Calculated properties

Q: What does r²SCAN give for the (100) surface of CoPt7 (Fm-3m) (ending in 4 Pt over CoPt3)?
A: The work function is 5.57 eV.

Task: estimate the r²SCAN result for the GaRh₄Sb₃Sr₂ (101) surface (No. 115) (outermost layer RhGa, subsurface RhSb).
Answer: work function 4.64 eV

Task: estimate the r²SCAN result for the Rh₃Si₄ (011) surface (No. 62) (outermost layer Si, subsurface RhSi).
Answer: work function 4.75 eV

Task: estimate the r²SCAN result for the In₈Pb₇Sr₂₁ (111) surface (No. 225) (outermost layer In, subsurface Sr).
Answer: work function 3.19 eV